Relaxed structures from a DFT study of Al on Si's site at the Si core of the Frank partial of vacancy type in SiC (P63mc)

They can include metastable forms and reference structures, such as a clean host or a free molecule. Learned potentials proposed many of the starting structures, and made any amorphous part.

The defect in the dipole's cell (AlC360Si359, charge +1), relaxed in r2SCAN:
720
Lattice="15.9459 -19.0004 0.0069 16.0182 19.0004 0.1043 0 0 12.3107" pbc="T T T"
Si 19.47 -8.434 0.049
C 21.252 -8.991 0.053
C 14.192 -6.49 0.05
C 19.479 -6.545 0.072
Si 15.977 -5.931 0.068
Si 21.229 -5.861 0.071
C 16.025 -4.061 0.105
C 21.253 -3.996 0.094
C 10.706 -3.709 0.067
Si 17.786 -3.439 0.11
Si 12.545 -3.337 0.103
C 17.862 -1.566 0.148
Si 21.302 -0.926 0.115
C 8.99 2.867 0.119
Si 21.251 3.977 0.143
C 10.689 5.609 0.116
Si 7.119 5.748 0.066
C 21.279 5.839 0.107
C 16.01 5.932 0.123
Si 12.458 6.377 0.119
Si 17.771 6.571 0.115
C 7.128 7.658 0.065
C 12.467 8.26 0.097
C 17.769 8.463 0.091
Si 10.659 8.683 0.087
Si 15.992 9.08 0.091
C 10.659 10.574 0.066
C 12.687 -1.511 0.187
Si 10.977 -0.869 0.235
Si 16.122 -0.935 0.16
C 16.12 0.93 0.192
Si 19.514 1.549 0.21
Si 14.384 1.551 0.207
C 14.293 3.412 0.163
C 19.491 3.418 0.154
Si 10.734 3.748 0.154
Si 16.03 4.058 0.152
C 11.041 0.92 0.294
C 21.24 0.902 0.274
Si 9.221 1.025 0.398
Si 6.359 0.23 1.222
C 4.496 -0.357 1.344
C 7.997 -3.318 1.406
C 2.631 -2.901 1.444
Si 4.461 -2.306 1.417
Si 0.803 0.328 1.424
C 25.384 0.419 1.363
C 16.792 -16.75 1.469
C 18.623 -14.198 1.52
C 13.242 -14.034 1.501
Si 15.04 -13.484 1.513
Si 20.41 -13.516 1.548
C 15.045 -11.568 1.543
C 9.731 -11.107 1.518
Si 13.287 -10.824 1.536
C 7.944 -8.392 1.501
Si 11.512 -8.149 1.539
C 6.164 -5.677 1.476
Si 7.969 -5.225 1.462
C 30.908 -0.301 1.537
Si 27.252 0.536 1.482
C 6.352 2.287 1.479
Si 2.673 2.88 1.469
C 20.403 -11.585 1.574
Si 18.608 -10.995 1.562
C 18.598 -9.095 1.581
C 13.265 -8.933 1.555
C 23.922 -8.742 1.601
Si 16.827 -8.457 1.577
Si 22.116 -8.301 1.596
C 16.841 -6.568 1.604
C 22.118 -6.421 1.61
C 11.517 -6.267 1.556
Si 18.604 -5.938 1.614
Si 13.336 -5.833 1.591
Si 23.858 -5.701 1.6
C 18.642 -4.065 1.642
C 13.394 -3.984 1.638
C 23.853 -3.83 1.599
Si 15.176 -3.419 1.649
Si 20.389 -3.406 1.643
Si 25.552 -3.146 1.591
Si 9.815 -3.011 1.609
C 29.114 -2.921 1.567
Al 23.864 -0.798 1.563
C 27.397 2.525 1.564
Si 29.21 3.036 1.576
Si 8.04 3.309 1.632
Si 23.884 3.78 1.574
C 8.031 5.222 1.618
C 23.936 5.627 1.591
Si 25.756 5.996 1.6
Si 9.777 6.099 1.647
Si 20.417 6.502 1.642
C 9.796 7.987 1.629
Si 7.98 8.374 1.606
C 15.122 8.427 1.634
C 20.419 8.385 1.621
Si 23.995 8.719 1.609
Si 13.329 8.944 1.631
Si 18.657 9.075 1.625
C 13.317 10.85 1.608
C 18.642 10.975 1.606
Si 11.511 11.298 1.603
Si 22.203 11.413 1.602
Si 16.86 11.634 1.604
C 11.49 13.232 1.59
C 16.842 13.557 1.583
Si 13.226 14.1 1.581
Si 18.642 14.174 1.576
Si 14.987 16.762 1.554
C 15.27 -1.554 1.697
C 20.479 -1.546 1.683
Si 13.544 -0.915 1.724
Si 18.717 -0.94 1.693
C 18.69 0.925 1.749
Si 16.952 1.562 1.731
C 11.679 3.324 1.705
C 22.104 3.327 1.684
C 16.895 3.439 1.695
Si 13.409 3.992 1.696
Si 18.64 4.054 1.689
C 13.372 5.845 1.663
C 18.642 5.929 1.657
Si 15.125 6.538 1.658
C 9.947 -1.179 1.803
C 13.565 0.928 1.756
Si 11.826 1.508 1.808
Si 22.137 1.478 1.838
C 8.763 -0.068 2.047
C 7.282 -0.559 2.612
Si 7.181 -2.511 2.9
Si 3.573 0.307 2.917
Si 24.615 1.241 2.865
C 14.056 -16.687 3.006
Si 15.887 -16.093 3.014
C 15.92 -14.17 3.047
Si 12.387 -13.3 3.044
Si 8.846 -7.852 3.04
C 8.831 -5.952 3.019
Si 5.314 -4.949 3.007
C 5.346 -3.004 2.967
C 1.726 -0.323 2.954
C 28.098 -0.26 3.05
C 3.592 2.239 2.999
Si 5.409 2.909 3.027
Si 17.719 -13.554 3.062
C 17.719 -11.635 3.093
C 12.383 -11.388 3.07
Si 15.944 -10.968 3.087
Si 21.265 -10.883 3.121
Si 10.637 -10.573 3.06
C 15.935 -9.074 3.109
C 21.252 -8.991 3.128
C 10.599 -8.682 3.07
Si 14.176 -8.367 3.101
Si 19.47 -8.434 3.126
Si 24.792 -8.043 3.141
C 14.193 -6.49 3.128
C 19.478 -6.546 3.149
C 24.788 -6.16 3.137
Si 15.977 -5.931 3.146
Si 10.659 -5.573 3.095
Si 26.506 -5.294 3.14
C 10.706 -3.709 3.145
C 26.477 -3.262 3.133
Si 28.189 -2.293 3.101
Si 29.989 0.365 3.078
C 24.701 3.064 3.092
Si 26.566 3.319 3.111
C 5.386 4.874 3.08
C 26.602 5.237 3.137
Si 7.119 5.748 3.144
Si 23.078 6.32 3.139
C 7.128 7.658 3.143
C 23.079 8.195 3.146
C 10.659 10.573 3.143
C 21.304 10.843 3.143
C 15.974 10.984 3.147
Si 14.177 11.557 3.143
Si 19.54 11.585 3.141
C 14.147 13.501 3.122
C 19.529 13.506 3.119
Si 15.934 14.191 3.118
C 15.908 16.12 3.096
Si 17.735 16.753 3.084
Si 21.228 -5.865 3.157
C 16.025 -4.061 3.182
C 21.252 -4.002 3.174
Si 17.787 -3.439 3.188
Si 12.544 -3.337 3.181
Si 22.979 -3.302 3.168
C 17.863 -1.566 3.228
C 23.091 -1.456 3.212
Si 16.123 -0.936 3.238
C 8.99 2.867 3.197
C 14.293 3.412 3.24
C 19.495 3.418 3.231
Si 10.734 3.748 3.232
Si 21.253 3.976 3.222
Si 16.031 4.058 3.23
C 10.689 5.609 3.194
C 21.281 5.838 3.18
C 16.011 5.932 3.2
Si 12.458 6.377 3.197
Si 17.771 6.57 3.192
C 12.467 8.26 3.174
C 17.769 8.463 3.168
Si 10.659 8.683 3.165
Si 21.323 8.952 3.155
Si 15.992 9.08 3.168
C 12.687 -1.511 3.264
Si 10.977 -0.869 3.313
Si 21.32 -0.927 3.256
C 16.121 0.93 3.27
Si 19.538 1.549 3.295
Si 14.385 1.551 3.285
C 11.041 0.92 3.372
C 21.284 0.909 3.372
Si 9.221 1.025 3.476
Si 6.358 0.23 4.3
C 4.496 -0.357 4.422
C 16.791 -16.751 4.547
Si 7.969 -5.225 4.54
C 7.997 -3.319 4.484
C 2.63 -2.902 4.521
Si 4.46 -2.306 4.495
Si 0.802 0.327 4.504
C 25.291 0.436 4.456
Si 2.672 2.88 4.547
C 18.622 -14.199 4.597
C 13.238 -14.039 4.578
Si 15.037 -13.487 4.59
Si 20.41 -13.517 4.625
C 15.043 -11.57 4.62
C 9.732 -11.105 4.596
Si 18.608 -10.996 4.639
Si 13.286 -10.824 4.614
C 13.264 -8.933 4.632
C 7.944 -8.391 4.578
Si 11.512 -8.149 4.616
C 11.517 -6.267 4.634
C 6.164 -5.677 4.554
C 29.112 -2.925 4.643
C 30.908 -0.303 4.619
Si 27.217 0.527 4.572
C 6.352 2.287 4.557
C 27.376 2.515 4.643
Si 14.983 16.76 4.633
C 20.403 -11.585 4.651
C 18.598 -9.096 4.659
C 23.924 -8.743 4.679
Si 16.827 -8.458 4.655
Si 22.115 -8.307 4.675
C 16.84 -6.569 4.681
C 22.115 -6.438 4.69
Si 18.604 -5.939 4.692
Si 13.335 -5.833 4.669
Si 23.858 -5.716 4.69
C 18.639 -4.067 4.72
C 13.393 -3.984 4.715
C 23.846 -3.9 4.686
Si 15.176 -3.419 4.727
Si 20.385 -3.407 4.724
Si 9.815 -3.011 4.687
Si 25.478 -2.967 4.699
Si 24.201 -1.1 4.65
Si 29.2 3.028 4.654
Si 8.04 3.309 4.71
Si 23.879 3.789 4.661
C 8.031 5.221 4.696
C 23.937 5.634 4.665
C 13.372 5.844 4.74
C 18.643 5.929 4.734
Si 25.757 5.999 4.681
Si 9.778 6.099 4.724
Si 15.126 6.538 4.735
Si 20.418 6.502 4.719
C 9.797 7.986 4.706
Si 7.982 8.374 4.684
C 15.123 8.426 4.712
C 20.42 8.385 4.698
Si 23.995 8.719 4.686
Si 13.329 8.944 4.709
Si 18.657 9.075 4.702
C 13.317 10.85 4.685
C 18.642 10.975 4.684
Si 11.51 11.299 4.68
Si 22.202 11.413 4.679
Si 16.86 11.634 4.681
C 11.493 13.234 4.665
C 16.842 13.557 4.66
Si 13.225 14.099 4.658
Si 18.641 14.174 4.653
C 15.27 -1.554 4.774
C 20.458 -1.548 4.778
Si 13.543 -0.915 4.801
Si 18.709 -0.939 4.777
C 13.565 0.927 4.833
C 18.694 0.926 4.825
Si 16.955 1.563 4.807
C 11.679 3.324 4.783
C 22.097 3.349 4.767
C 16.896 3.439 4.772
Si 13.409 3.992 4.774
Si 18.642 4.054 4.767
C 9.947 -1.179 4.88
Si 11.825 1.508 4.885
Si 22.171 1.505 4.955
C 8.762 -0.068 5.124
C 7.282 -0.559 5.69
Si 24.488 1.271 5.924
C 5.346 -3.004 6.045
Si 7.181 -2.511 5.978
C 1.726 -0.324 6.032
Si 3.573 0.306 5.995
C 14.049 -16.692 6.084
Si 15.882 -16.096 6.092
C 15.918 -14.172 6.125
Si 17.717 -13.555 6.14
Si 12.386 -13.298 6.122
C 12.385 -11.387 6.148
Si 10.638 -10.572 6.138
C 10.599 -8.681 6.148
Si 8.846 -7.852 6.118
C 8.83 -5.952 6.096
Si 5.313 -4.949 6.085
C 28.075 -0.272 6.126
C 3.592 2.238 6.077
Si 5.409 2.909 6.104
C 17.719 -11.636 6.171
Si 15.943 -10.97 6.165
Si 21.265 -10.885 6.2
C 15.934 -9.075 6.186
C 21.251 -8.996 6.208
Si 14.176 -8.368 6.178
Si 19.471 -8.436 6.205
Si 24.798 -8.043 6.221
C 14.192 -6.49 6.205
C 19.478 -6.547 6.227
C 24.801 -6.171 6.219
Si 15.976 -5.931 6.224
Si 21.23 -5.868 6.232
Si 10.658 -5.573 6.172
Si 26.517 -5.263 6.22
C 10.706 -3.709 6.222
Si 22.983 -3.318 6.223
C 26.496 -3.334 6.21
Si 28.166 -2.326 6.182
C 23.143 -1.423 6.211
Si 29.976 0.359 6.155
C 24.705 3.087 6.176
Si 26.552 3.323 6.192
C 5.386 4.873 6.157
C 26.606 5.242 6.214
Si 7.119 5.747 6.222
Si 23.077 6.324 6.217
C 7.128 7.657 6.22
C 23.079 8.198 6.223
C 17.769 8.463 6.245
Si 10.661 8.682 6.242
Si 21.323 8.952 6.233
Si 15.993 9.079 6.246
C 10.664 10.568 6.221
C 21.304 10.843 6.221
C 15.974 10.984 6.224
Si 14.177 11.556 6.221
Si 19.54 11.585 6.219
C 14.146 13.499 6.2
C 19.528 13.505 6.197
Si 15.932 14.19 6.196
C 15.906 16.119 6.174
Si 17.734 16.752 6.162
C 16.024 -4.061 6.26
C 21.248 -4.001 6.251
Si 17.784 -3.439 6.266
Si 12.544 -3.337 6.258
C 17.856 -1.566 6.308
C 12.685 -1.511 6.341
Si 16.119 -0.935 6.317
Si 21.343 -0.917 6.311
C 16.122 0.93 6.346
C 8.99 2.867 6.275
C 14.293 3.412 6.317
C 19.494 3.419 6.31
Si 10.733 3.748 6.309
Si 21.25 3.985 6.301
Si 16.032 4.057 6.307
C 10.69 5.608 6.271
C 21.279 5.845 6.26
C 16.011 5.932 6.278
Si 12.459 6.377 6.274
Si 17.772 6.57 6.27
C 12.469 8.257 6.252
Si 10.976 -0.869 6.39
C 11.04 0.92 6.449
Si 19.536 1.549 6.374
Si 14.385 1.552 6.362
C 21.275 0.912 6.453
Si 9.221 1.025 6.553
Si 6.358 0.23 7.378
C 4.497 -0.357 7.5
C 25.263 0.453 7.509
C 16.789 -16.752 7.624
C 6.164 -5.677 7.631
Si 7.969 -5.226 7.617
C 7.997 -3.319 7.562
C 2.63 -2.902 7.599
Si 4.46 -2.306 7.572
Si 0.799 0.325 7.58
Si 27.193 0.531 7.639
C 6.352 2.287 7.635
Si 2.671 2.879 7.624
C 18.621 -14.199 7.675
C 13.237 -14.04 7.656
Si 15.036 -13.488 7.668
Si 20.409 -13.518 7.703
C 15.043 -11.571 7.698
C 20.403 -11.587 7.73
C 9.732 -11.103 7.674
Si 18.608 -10.997 7.717
Si 13.287 -10.824 7.692
C 18.597 -9.097 7.736
C 13.264 -8.933 7.71
Si 16.827 -8.458 7.732
C 7.944 -8.391 7.657
Si 11.512 -8.149 7.694
C 11.516 -6.267 7.712
Si 13.335 -5.833 7.747
Si 25.493 -2.972 7.75
C 29.113 -2.931 7.723
Si 24.219 -1.104 7.701
C 30.902 -0.306 7.694
C 27.372 2.517 7.72
Si 29.195 3.026 7.731
Si 23.881 3.797 7.736
C 23.936 5.641 7.745
C 11.497 13.218 7.746
C 16.841 13.556 7.738
Si 13.22 14.093 7.737
Si 18.641 14.173 7.731
Si 14.979 16.757 7.71
C 23.925 -8.746 7.757
Si 22.116 -8.307 7.752
C 16.84 -6.569 7.759
C 22.116 -6.438 7.766
Si 18.604 -5.939 7.769
Si 23.862 -5.714 7.758
C 18.639 -4.066 7.797
C 13.392 -3.984 7.793
C 23.844 -3.895 7.756
Si 15.174 -3.419 7.804
Si 20.385 -3.407 7.797
Si 9.815 -3.011 7.765
C 20.474 -1.548 7.836
Si 18.715 -0.939 7.847
Si 8.04 3.309 7.787
C 16.895 3.439 7.85
C 22.096 3.353 7.844
Si 18.641 4.054 7.845
C 8.031 5.221 7.773
C 13.372 5.844 7.818
C 18.643 5.93 7.813
Si 25.758 6 7.758
Si 9.778 6.099 7.802
Si 15.126 6.538 7.813
Si 20.417 6.505 7.798
C 9.799 7.986 7.784
Si 7.982 8.374 7.761
C 15.124 8.425 7.789
C 20.419 8.387 7.777
Si 23.996 8.719 7.764
Si 13.331 8.943 7.786
Si 18.657 9.076 7.78
C 13.32 10.846 7.763
C 18.642 10.975 7.761
Si 11.513 11.3 7.758
Si 22.202 11.413 7.757
Si 16.86 11.634 7.759
C 15.265 -1.555 7.851
Si 13.54 -0.915 7.878
C 13.563 0.928 7.91
C 18.691 0.926 7.902
Si 16.953 1.562 7.884
C 11.679 3.324 7.86
Si 13.409 3.992 7.851
C 9.947 -1.179 7.958
Si 11.825 1.508 7.962
Si 22.165 1.509 8.033
C 8.763 -0.068 8.202
C 7.282 -0.559 8.767
Si 24.482 1.273 8.99
C 5.346 -3.004 9.122
Si 7.181 -2.511 9.056
C 1.726 -0.324 9.108
Si 3.573 0.306 9.071
C 14.048 -16.692 9.16
Si 15.882 -16.096 9.169
C 15.918 -14.172 9.202
Si 17.717 -13.555 9.217
Si 12.386 -13.299 9.199
C 17.719 -11.636 9.249
C 12.385 -11.387 9.226
Si 15.943 -10.97 9.242
Si 10.638 -10.572 9.216
C 10.599 -8.681 9.226
Si 8.846 -7.852 9.196
C 8.83 -5.952 9.174
Si 5.314 -4.949 9.162
C 23.141 -1.422 9.249
C 28.068 -0.271 9.197
Si 29.973 0.359 9.228
C 3.592 2.238 9.154
Si 5.409 2.909 9.182
C 5.386 4.873 9.235
Si 17.734 16.752 9.239
Si 21.264 -10.885 9.277
C 15.934 -9.075 9.264
C 21.251 -8.996 9.285
Si 14.176 -8.368 9.256
Si 19.471 -8.436 9.281
Si 24.798 -8.041 9.296
C 14.192 -6.49 9.283
C 19.478 -6.547 9.304
C 24.8 -6.169 9.295
Si 15.976 -5.932 9.301
Si 21.23 -5.868 9.306
Si 10.658 -5.573 9.25
Si 26.517 -5.262 9.286
C 16.023 -4.061 9.337
C 21.248 -4.001 9.326
C 10.706 -3.709 9.3
Si 17.783 -3.44 9.341
Si 12.544 -3.337 9.336
Si 22.982 -3.316 9.287
C 26.494 -3.333 9.284
Si 28.164 -2.325 9.255
C 24.704 3.087 9.252
Si 26.55 3.322 9.268
C 26.606 5.242 9.292
C 10.69 5.608 9.349
Si 7.119 5.747 9.299
C 21.279 5.844 9.34
Si 23.078 6.323 9.297
Si 17.771 6.571 9.348
C 7.128 7.657 9.298
C 23.079 8.197 9.302
C 12.469 8.257 9.33
C 17.769 8.463 9.324
Si 10.661 8.683 9.32
Si 21.323 8.952 9.312
Si 15.993 9.079 9.324
C 10.664 10.569 9.3
C 21.304 10.843 9.299
C 15.974 10.984 9.303
Si 14.177 11.556 9.298
Si 19.54 11.585 9.296
C 14.146 13.499 9.28
C 19.528 13.505 9.275
Si 15.932 14.19 9.274
C 15.907 16.118 9.251
C 17.853 -1.567 9.375
C 12.686 -1.511 9.42
Si 16.117 -0.935 9.39
Si 21.34 -0.919 9.375
C 16.117 0.93 9.422
Si 14.383 1.552 9.439
C 8.99 2.867 9.352
C 14.292 3.412 9.395
C 19.494 3.419 9.388
Si 10.734 3.748 9.387
Si 21.251 3.984 9.378
Si 16.03 4.058 9.385
C 16.011 5.932 9.356
Si 12.459 6.377 9.352
Si 10.976 -0.869 9.468
C 11.041 0.92 9.527
C 21.269 0.909 9.529
Si 19.531 1.549 9.451
Si 9.221 1.025 9.631
Si 6.358 0.23 10.455
C 7.997 -3.319 10.639
C 4.496 -0.357 10.577
C 25.265 0.448 10.577
C 16.791 -16.751 10.701
C 13.237 -14.04 10.733
Si 15.036 -13.488 10.746
C 7.944 -8.391 10.735
C 6.164 -5.677 10.709
Si 7.969 -5.225 10.695
C 2.63 -2.902 10.676
Si 4.46 -2.306 10.65
Si 0.802 0.327 10.655
Si 27.199 0.531 10.711
C 6.352 2.287 10.712
Si 2.672 2.88 10.701
C 18.622 -14.199 10.752
Si 20.41 -13.517 10.781
C 15.043 -11.57 10.776
C 20.403 -11.585 10.808
C 9.732 -11.105 10.751
Si 18.608 -10.996 10.795
Si 13.287 -10.823 10.769
C 18.598 -9.095 10.814
C 13.265 -8.932 10.788
C 23.923 -8.743 10.834
Si 16.827 -8.458 10.81
Si 22.115 -8.306 10.828
Si 11.512 -8.149 10.772
C 16.84 -6.569 10.837
C 22.115 -6.436 10.843
C 11.517 -6.267 10.79
Si 18.603 -5.94 10.846
Si 13.335 -5.833 10.824
Si 23.856 -5.711 10.826
C 23.843 -3.892 10.828
Si 9.815 -3.011 10.842
Si 25.476 -2.961 10.801
C 29.112 -2.925 10.802
Si 24.195 -1.093 10.755
C 30.908 -0.303 10.767
C 27.374 2.515 10.797
Si 29.197 3.027 10.808
Si 23.884 3.785 10.814
C 23.938 5.633 10.826
Si 25.758 5.998 10.835
Si 7.982 8.374 10.839
Si 23.996 8.719 10.842
C 13.317 10.85 10.842
C 18.642 10.975 10.839
Si 11.51 11.3 10.836
Si 22.203 11.413 10.835
Si 16.86 11.634 10.837
C 11.493 13.234 10.826
C 16.842 13.557 10.816
Si 13.225 14.1 10.816
Si 18.642 14.174 10.809
Si 14.983 16.76 10.786
C 18.638 -4.068 10.875
C 13.393 -3.984 10.871
Si 15.176 -3.419 10.882
Si 20.382 -3.409 10.87
C 15.27 -1.554 10.93
C 20.448 -1.552 10.892
Si 18.7 -0.939 10.915
Si 8.04 3.309 10.865
C 11.679 3.324 10.938
C 22.099 3.346 10.922
C 16.893 3.44 10.927
Si 13.409 3.992 10.929
Si 18.639 4.055 10.921
C 8.031 5.222 10.851
C 13.372 5.845 10.896
C 18.642 5.93 10.89
Si 9.778 6.099 10.88
Si 15.126 6.538 10.891
Si 20.417 6.503 10.876
C 9.797 7.986 10.862
C 15.123 8.426 10.867
C 20.419 8.386 10.855
Si 13.329 8.944 10.864
Si 18.657 9.076 10.858
C 9.947 -1.179 11.036
Si 13.543 -0.915 10.957
C 13.565 0.928 10.989
C 18.679 0.925 10.974
Si 11.825 1.508 11.041
Si 16.946 1.563 10.96
Si 22.157 1.502 11.105
C 8.763 -0.068 11.28
C 7.282 -0.559 11.845
Si 7.181 -2.511 12.133
Si 3.574 0.307 12.149
Si 24.513 1.248 12.077
C 14.055 -16.688 12.237
Si 15.886 -16.093 12.245
Si 5.314 -4.949 12.24
C 5.346 -3.004 12.2
C 1.726 -0.323 12.186
C 3.592 2.239 12.232
C 15.92 -14.17 12.28
Si 17.718 -13.554 12.295
Si 12.387 -13.298 12.277
C 17.719 -11.635 12.326
C 12.384 -11.387 12.303
Si 15.944 -10.969 12.32
Si 10.638 -10.573 12.293
C 15.935 -9.074 12.342
C 10.599 -8.682 12.304
Si 14.176 -8.367 12.334
Si 8.846 -7.852 12.273
C 8.831 -5.952 12.252
Si 10.659 -5.573 12.328
Si 22.979 -3.288 12.347
Si 28.189 -2.292 12.333
C 23.081 -1.433 12.251
C 28.097 -0.262 12.268
Si 29.988 0.365 12.302
Si 5.409 2.909 12.259
C 24.713 3.069 12.338
Si 26.561 3.319 12.348
C 5.386 4.874 12.313
C 15.908 16.12 12.329
Si 17.735 16.753 12.317
Si 21.265 -10.883 12.355
Si 24.792 -8.043 12.374
C 24.789 -6.16 12.375
Si 26.506 -5.294 12.364
C 26.477 -3.262 12.358
C 26.606 5.239 12.369
Si 23.078 6.319 12.374
C 23.079 8.195 12.38
Si 21.323 8.952 12.389
C 21.304 10.843 12.376
C 15.974 10.984 12.38
Si 14.177 11.557 12.376
Si 19.54 11.585 12.374
C 14.147 13.501 12.358
C 19.529 13.506 12.352
Si 15.934 14.191 12.352
